Ta3Nb5N8 in P3m1, +1.5% uniaxial strain parallel to [0001] | r²SCAN | volume 11 Å³ per atom
Li3SrInTe4 in P-43m | SevenNet-0+D3(BJ) (machine-learned potential) | volume 33 Å³ per atom